PBEsol run on ordered In0.8Al0.2P (space group R3m, rhombohedral), -2% strain applied along the [0001] axis finished: avg. transverse strain εT = 0.486 %
PBE+D3(BJ) run on TaWS2Se2 (space group P3m1, trigonal), +2.4% strain applied along the [1-100] axis finished: avg. transverse strain εT = -0.412 %